When BaAgP [P63/mmc] is calculated with r²SCAN+rVV10, the maximum eigenvalue of the hole effective-mass tensor is 0.95 mₑ, the VB1–VB2 splitting at the VBM is 0.00 eV, the minimum interband spacing to the next-higher band over near-edge electron states is 0.06 eV, the minimum energy spacing between the highest and second-highest valence bands near the band edge is 0.00 eV, the heavier-carrier mean m* is 0.52 mₑ and the contrast in directionality between electrons and holes is 2.8.
When LaAgSe2 [P21/c] is calculated with DFT-r2SCAN, the maximum eigenvalue of the hole effective-mass tensor is 1.66 mₑ, the VB1–VB2 splitting at the VBM is 0.20 eV, the minimum interband spacing to the next-higher band over near-edge electron states is 0.78 eV and the minimum energy spacing between the highest and second-highest valence bands near the band edge is 0.11 eV.
When PbV2O6 (lead(II) metavanadate) [P-3] is calculated with DFT-r2SCAN, the maximum eigenvalue of the hole effective-mass tensor is 1.41 mₑ, the VB1–VB2 splitting at the VBM is 1.27 eV, the minimum interband spacing to the next-higher band over near-edge electron states is 0.16 eV, the minimum energy spacing between the highest and second-highest valence bands near the band edge is 1.16 eV and the complexity factor Nv*K* for electrons is 4.3.
We ran r²SCAN+rVV10 on Ga2GeS4 [P-3m1] and found that its maximum eigenvalue of the hole effective-mass tensor is 6.20 mₑ, its VB1–VB2 splitting at the VBM is 1.64 eV, its minimum interband spacing to the next-higher band over near-edge electron states is 0.22 eV, its minimum energy spacing between the highest and second-highest valence bands near the band edge is 1.10 eV and its average in-plane electron effective mass is 0.31 mₑ.
When LiMgN [Pnma] is calculated with DFT-r2SCAN, the maximum eigenvalue of the hole effective-mass tensor is 4.85 mₑ, the VB1–VB2 splitting at the VBM is 0.08 eV, the minimum interband spacing to the next-higher band over near-edge electron states is 0.00 eV, the minimum energy spacing between the highest and second-highest valence bands near the band edge is 0.00 eV, the magnitude of the exchange splitting of the conduction band edge is 0.00 eV and the abs(Ev↑ − Ev↓) is 0.00 eV.
We ran r²SCAN+rVV10 on RbAg3Te2 [C2/m] and found that its maximum eigenvalue of the hole effective-mass tensor is 3.73 mₑ, its VB1–VB2 splitting at the VBM is 0.31 eV, its minimum interband spacing to the next-higher band over near-edge electron states is 0.71 eV, its minimum energy spacing between the highest and second-highest valence bands near the band edge is 0.12 eV, its heavier-carrier mean m* is 0.51 mₑ and its contrast in directionality between electrons and holes is 18.7.
We ran DFT-r2SCAN on Li10Hf2MoN8 [P21] (remark: or more) and found that its maximum eigenvalue of the hole effective-mass tensor is 50 mₑ.
When wurtsalt ZnZrN2 [P3m1] is calculated with DFT-r2SCAN, the maximum eigenvalue of the hole effective-mass tensor is 1.61 mₑ, the VB1–VB2 splitting at the VBM is 0.00 eV, the minimum interband spacing to the next-higher band over near-edge electron states is 1.55 eV and the minimum energy spacing between the highest and second-highest valence bands near the band edge is 0.00 eV.
We ran r²SCAN+rVV10 on BiOAt [R-3m] and found that its maximum eigenvalue of the hole effective-mass tensor is 5.66 mₑ, its VB1–VB2 splitting at the VBM is 0.00 eV, its minimum interband spacing to the next-higher band over near-edge electron states is 1.74 eV, its minimum energy spacing between the highest and second-highest valence bands near the band edge is 0.00 eV and its average in-plane hole effective mass is 0.64 mₑ.
When wurtz-stannite Li2CdGeO4 is calculated with DFT-r2SCAN, the maximum eigenvalue of the hole effective-mass tensor is 13.52 mₑ, the VB1–VB2 splitting at the VBM is 0.00 eV, the minimum interband spacing to the next-higher band over near-edge electron states is 2.66 eV and the minimum energy spacing between the highest and second-highest valence bands near the band edge is 0.00 eV.
We ran DFT-r2SCAN on LiPbAs [P63mc] and found that its maximum eigenvalue of the hole effective-mass tensor is 1.70 mₑ, its hole density-of-states effective mass is 2.00 mₑ, its VB1–VB2 splitting at the VBM is 0.70 eV, its minimum energy spacing between the highest and second-highest valence bands near the band edge is 0.37 eV and its p-type Fermi surface complexity factor Nv*K* is 9.0.
When In3Te4I [Cm] is calculated with r²SCAN+rVV10, the maximum eigenvalue of the hole effective-mass tensor is 10.04 mₑ, the VB1–VB2 splitting at the VBM is 1.20 eV, the minimum interband spacing to the next-higher band over near-edge electron states is 0.60 eV and the minimum energy spacing between the highest and second-highest valence bands near the band edge is 0.65 eV.
When kesterite-type copper zinc tin sulfide is calculated with r²SCAN+rVV10, the maximum eigenvalue of the hole effective-mass tensor is 0.86 mₑ, the VB1–VB2 splitting at the VBM is 0.07 eV, the minimum interband spacing to the next-higher band over near-edge electron states is 1.51 eV, the minimum energy spacing between the highest and second-highest valence bands near the band edge is 0.00 eV, the heavier-carrier mean m* is 0.82 mₑ and the contrast in directionality between electrons and holes is 1.1.
We ran r²SCAN+rVV10 on α-palladium dichloride and found that its maximum eigenvalue of the hole effective-mass tensor is 3.85 mₑ, its VB1–VB2 splitting at the VBM is 0.24 eV, its minimum interband spacing to the next-higher band over near-edge electron states is 0.33 eV, its minimum energy spacing between the highest and second-highest valence bands near the band edge is 0.00 eV, its maximum electron or hole effective mass over all directions is 6.42 mₑ and its DOS effective mass (electron or hole, whichever is larger) is 3.26 mₑ.
When InAlO3 [R3c] is calculated with DFT-r2SCAN, the maximum eigenvalue of the hole effective-mass tensor is 3.18 mₑ, the VB1–VB2 splitting at the VBM is 0.00 eV, the minimum interband spacing to the next-higher band over near-edge electron states is 2.08 eV and the minimum energy spacing between the highest and second-highest valence bands near the band edge is 0.00 eV.
When MnSbS2Cl [Pnma] is calculated with r²SCAN+rVV10, the maximum eigenvalue of the hole effective-mass tensor is 4.63 mₑ, the VB1–VB2 splitting at the VBM is 0.12 eV, the minimum interband spacing to the next-higher band over near-edge electron states is 0.00 eV, the minimum energy spacing between the highest and second-highest valence bands near the band edge is 0.00 eV, the magnitude of the exchange splitting of the conduction band edge is 0.00 eV and the abs(Ev↑ − Ev↓) is 0.00 eV.
When CaMn5As4 [C2/m] is calculated with DFT-r2SCAN, the maximum eigenvalue of the hole effective-mass tensor is 4.26 mₑ, the VB1–VB2 splitting at the VBM is 0.04 eV, the minimum interband spacing to the next-higher band over near-edge electron states is 0.01 eV and the minimum energy spacing between the highest and second-highest valence bands near the band edge is 0.00 eV.
When MgSc2Te2I4 [C2/m] is calculated with r²SCAN+rVV10, the maximum eigenvalue of the hole effective-mass tensor is 13.63 mₑ, the VB1–VB2 splitting at the VBM is 0.27 eV, the minimum interband spacing to the next-higher band over near-edge electron states is 0.25 eV, the minimum energy spacing between the highest and second-highest valence bands near the band edge is 0.18 eV, the lightest in-plane hole effective mass is 0.24 mₑ and the in-plane hole effective mass anisotropy (max/min) is 5.9.
When CuTe2I [P21/c] is calculated with r²SCAN+rVV10, the maximum eigenvalue of the hole effective-mass tensor is 4.63 mₑ, the VB1–VB2 splitting at the VBM is 0.05 eV, the minimum interband spacing to the next-higher band over near-edge electron states is 0.03 eV, the minimum energy spacing between the highest and second-highest valence bands near the band edge is 0.00 eV and the heavier-carrier mean m* is 2.90 mₑ.
We ran r²SCAN+rVV10 on PbSb2O6-type calcium metaantimonate and found that its maximum eigenvalue of the hole effective-mass tensor is 8.48 mₑ, its VB1–VB2 splitting at the VBM is 0.53 eV, its minimum interband spacing to the next-higher band over near-edge electron states is 2.93 eV and its minimum energy spacing between the highest and second-highest valence bands near the band edge is 0.14 eV.
When TaSeS3 [P-1] is calculated with r²SCAN+rVV10, the maximum eigenvalue of the hole effective-mass tensor is 6.08 mₑ, the VB1–VB2 splitting at the VBM is 1.95 eV, the minimum interband spacing to the next-higher band over near-edge electron states is 0.42 eV and the minimum vertical separation between the two highest valence bands near the VBM is 1.45 eV.
When Li2TeO3 (lithium tellurite) [P21/c] is calculated with r²SCAN+rVV10, the maximum eigenvalue of the hole effective-mass tensor is 4.02 mₑ, the VB1–VB2 splitting at the VBM is 0.40 eV, the minimum interband spacing to the next-higher band over near-edge electron states is 0.00 eV, the minimum energy spacing between the highest and second-highest valence bands near the band edge is 0.20 eV, the magnitude of the exchange splitting of the conduction band edge is 0.00 eV and the abs(Ev↑ − Ev↓) is 0.00 eV.
We ran DFT-r2SCAN on K2ZrV2O8 [P-3] and found that its maximum eigenvalue of the hole effective-mass tensor is 12.17 mₑ, its VB1–VB2 splitting at the VBM is 0.19 eV, its minimum interband spacing to the next-higher band over near-edge electron states is 0.00 eV and its minimum energy spacing between the highest and second-highest valence bands near the band edge is 0.00 eV.
We ran DFT-r2SCAN on BaSnO2 [C2/c] and found that its maximum eigenvalue of the hole effective-mass tensor is 2.91 mₑ, its VB1–VB2 splitting at the VBM is 0.78 eV, its minimum interband spacing to the next-higher band over near-edge electron states is 0.91 eV and its minimum energy spacing between the highest and second-highest valence bands near the band edge is 0.39 eV.
When K2Sn2O3 [Pmmn] is calculated with DFT-r2SCAN, the maximum eigenvalue of the hole effective-mass tensor is 0.42 mₑ, the VB1–VB2 splitting at the VBM is 1.12 eV, the minimum interband spacing to the next-higher band over near-edge electron states is 0.01 eV, the minimum energy spacing between the highest and second-highest valence bands near the band edge is 1.01 eV and the heavier-carrier mean m* is 0.53 mₑ.
When TlLaCd2Se4 [P-3m1] is calculated with r²SCAN+rVV10, the maximum eigenvalue of the hole effective-mass tensor is 0.89 mₑ, the VB1–VB2 splitting at the VBM is 0.70 eV, the minimum interband spacing to the next-higher band over near-edge electron states is 1.53 eV, the minimum energy spacing between the highest and second-highest valence bands near the band edge is 0.45 eV, the magnitude of the exchange splitting of the conduction band edge is 0.00 eV and the abs(Ev↑ − Ev↓) is 0.00 eV.
We ran DFT-r2SCAN on Rb2NaBiF6 [Fm-3m] and found that its maximum eigenvalue of the hole effective-mass tensor is 6.45 mₑ, its VB1–VB2 splitting at the VBM is 2.16 eV, its minimum interband spacing to the next-higher band over near-edge electron states is 0.29 eV, its minimum energy spacing between the highest and second-highest valence bands near the band edge is 1.92 eV, its heavier-carrier mean m* is 6.45 mₑ and its heavier-to-lighter carrier mean effective mass ratio is 3.65.
We ran DFT-r2SCAN on SrZn2P2 [P-3m1] and found that its maximum eigenvalue of the hole effective-mass tensor is 0.71 mₑ, its VB1–VB2 splitting at the VBM is 0.00 eV, its minimum interband spacing to the next-higher band over near-edge electron states is 1.75 eV, its minimum energy spacing between the highest and second-highest valence bands near the band edge is 0.00 eV, its magnitude of the exchange splitting of the conduction band edge is 0.00 eV and its abs(Ev↑ − Ev↓) is 0.00 eV.
We ran r²SCAN+rVV10 on Sn3O4 (tritin tetraoxide) [P21/c] and found that its maximum eigenvalue of the hole effective-mass tensor is 2.11 mₑ, its VB1–VB2 splitting at the VBM is 0.17 eV, its minimum interband spacing to the next-higher band over near-edge electron states is 0.52 eV and its minimum energy spacing between the highest and second-highest valence bands near the band edge is 0.00 eV.
We ran DFT-r2SCAN on GaSn2TaO8 [P2] and found that its maximum eigenvalue of the hole effective-mass tensor is 30.98 mₑ, its VB1–VB2 splitting at the VBM is 0.26 eV, its minimum interband spacing to the next-higher band over near-edge electron states is 0.84 eV and its minimum energy spacing between the highest and second-highest valence bands near the band edge is 0.10 eV.
When KCuMnSe2 [I-4m2] is calculated with r²SCAN+rVV10 (remark: or more), the maximum eigenvalue of the hole effective-mass tensor is 50 mₑ.
We ran r²SCAN+rVV10 on BaAuP [P213] and found that its maximum eigenvalue of the hole effective-mass tensor is 0.90 mₑ, its VB1–VB2 splitting at the VBM is 0.08 eV, its minimum interband spacing to the next-higher band over near-edge electron states is 0.00 eV, its minimum energy spacing between the highest and second-highest valence bands near the band edge is 0.00 eV and its p-type Fermi surface complexity factor Nv*K* is 12.7.